Computed values

rock salt indium(III) nitride(0 0 1) surface (Fm-3m, #225), 7.1 Å slab by DFT-LDA (remark: doubtful) → DOS within ~0.2 eV of EF 0.167 states/eV per atom
In4GaTe5 (C2/m), (100) surface, 6.2 Å film by GGA-PBEsol (remark: doubtful) → DOS within ~0.2 eV of EF 0.183 states/eV per atom
tetragonal Th2Al (I4/mcm, #140) by r2SCAN+SOC → DOS within ~0.2 eV of EF 0.859 states/eV per atom
tetragonal Ti4O5 (I4/m, #87) by r2SCAN+D3(BJ)-ATM → DOS within ~0.2 eV of EF 0.411 states/eV per atom
IrRh5, (100) thin film, t_film ≈ 13 Å, surface ∥ parent {111}_cubic, outermost Rh → Cu by DFT-LDA (remark: doubtful) → DOS within ~0.2 eV of EF 1.224 states/eV per atom
trigonal Si3C (P3m1, #156) by r²SCAN → DOS within ~0.2 eV of EF 0.180 states/eV per atom, ⟨vF⟩ 4.727 10⁵ m/s
orthorhombic Zr3WRu2Si3(0 1 0) surface (Amm2, #38), 11.9 Å slab by GGA-PBE → DOS within ~0.2 eV of EF 0.648 states/eV per atom
dhcp Al (P63/mmc), (0001) surface, 4.7 Å film by SCAN (remark: doubtful) → DOS within ~0.2 eV of EF 0.483 states/eV per atom
orthorhombic ordered W0.8Mo0.2 (Fmmm, #69) by r²SCAN → DOS within ~0.2 eV of EF 0.419 states/eV per atom
hexagonal NbS (niobium(II) sulfide) (P-6m2, #187), (11-20) facet, 9.8 Å slab by optB88-vdW → DOS within ~0.2 eV of EF 0.840 states/eV per atom
γ-titanium monoaluminide (P4/mmm, #123) by GGA-PBE → DOS within ~0.2 eV of EF 0.899 states/eV per atom, ⟨vF⟩ 3.711 10⁵ m/s
HfRu, (110) thin film, approx. thickness 9 Å, Zr instead of the outermost Hf by vdW-DF-cx → DOS within ~0.2 eV of EF 0.741 states/eV per atom
rhombohedral BVCGe (R3m, #160), nanosheet, 2-layer stack by DFT-LDA → DOS within ~0.2 eV of EF 0.499 states/eV per atom
rock salt hafnium monocarbide (Fm-3m, #225) by rVV10 → DOS within ~0.2 eV of EF 0.140 states/eV per atom
orthorhombic ordered Zr0.5Ti0.5N(0 1 0) surface (Pmmn, #59), 8.8 Å slab by RPBE → DOS within ~0.2 eV of EF 0.427 states/eV per atom
trigonal NiCuAl3 (P3m1, #156) by GGA-PBE → DOS within ~0.2 eV of EF 0.203 states/eV per atom, G_VRH 80.73 GPa, Hill-averaged Young's modulus 197.5 GPa, second-order elastic constant C11 219.0 GPa, second-order elastic constant C12 74.41 GPa, second-order elastic constant C13 53.43 GPa
PdNiSi2, (010) film, about 11 Å thick (on the ordered crystal's own axes), with Sn for the outermost Si by GGA-PBEsol → DOS within ~0.2 eV of EF 0.388 states/eV per atom
Si2CGe (P-4m2), (100) surface, 8.7 Å film by GGA-PBEsol → DOS within ~0.2 eV of EF 0.204 states/eV per atom
Mn2FeNi (P4mm) by GGA-PBEsol (remark: doubtful) → DOS within ~0.2 eV of EF 1.110 states/eV per atom, ⟨vF⟩ 2.996 10⁵ m/s, spin polarisation of the electronic states near the Fermi level 19.53 %, max. atomic spin moment ms 1.873 Bohr magnetons
Nb2VCN2 (I4/mmm), (001) surface, 13.4 Å film by r²SCAN → DOS within ~0.2 eV of EF 0.539 states/eV per atom
C40 tantalum disilicide(0001) surface (P6422, #181), 6.6 Å slab by DFT-LDA → DOS within ~0.2 eV of EF 0.832 states/eV per atom
orthorhombic ordered Ta0.5Nb0.5As0.5P0.5(0 1 0) surface (Imm2, #44), 10.2 Å slab by GGA-PBE → DOS within ~0.2 eV of EF 0.527 states/eV per atom
ScCo2Si2 (I4/mmm), (100) surface, 3.7 Å film by GGA-PBEsol → DOS within ~0.2 eV of EF 0.906 states/eV per atom
rhombohedral SrPtZnGa (R3m, #160) by GGA-PBEsol → DOS within ~0.2 eV of EF 0.442 states/eV per atom, ⟨vF⟩ 6.127 10⁵ m/s, G_VRH 28.05 GPa, Hill-averaged Young's modulus 73.84 GPa, second-order elastic constant C11 154.0 GPa, second-order elastic constant C12 77.76 GPa